{"formula": "ScTi₃Cu₂", "sg": "P4mm", "xc": "r²SCAN", "electrons outside the atoms per formula unit": 0.30}
{"formula": "a-Ge₁₃Sb₅₀Te₂₀Se₁₇", "xc": "r2SCAN with HSE06's shift", "remark": "a learned potential made the glass; this method failed a lab check: Tauc gap, between like materials", "calculated Tauc gap [eV]": 0.400}
{"formula": "K₃YIr₂O₉", "sg": "P6₃/mmc", "xc": "r2SCAN with spin–orbit coupling", "magnetic anisotropy constant [MJ/m³]": -3.44, "magnetic anisotropy energy [meV per magnetic atom]": -2.4}
{"formula": "NiPdPtCu", "sg": "I-4m2", "xc": "r2SCAN with spin–orbit coupling", "orbital moments (spins along c, Pd) [μB]": -0.009, "orbital moments (spins along a, Ni) [μB]": 0.041, "orbital moments (spins along a, Pd) [μB]": 0.006}